Computed values

According to r²SCAN+U, Na2CaCuF6 (P21/c) has a number of electrons in occupied 3d states per Cu atom of 9.1, a barycentre of the filled part of the Cu 3d band referenced to the valence band edge E_v of -2.75 eV, a number of electrons in occupied 2p states per F atom of 5.8 and a barycentre of the filled part of the F 2p band referenced to the valence band edge E_v of -2.53 eV.
According to r²SCAN+rVV10, CsAgGa₂Cl₈ (P3̄) has a number of electrons in occupied 5p states per Cs atom of 6.0, a barycentre of the filled part of the Cs 5p band referenced to the valence band edge E_v of -6.69 eV, a number of electrons in occupied 4d states per Ag atom of 9.9, a barycentre of the filled part of the Ag 4d band referenced to the valence band edge E_v of -1.37 eV, a number of electrons in occupied 4s states per Ga atom of 0.9 and a barycentre of the filled part of the Ga 4s band referenced to the valence band edge E_v of -8.50 eV.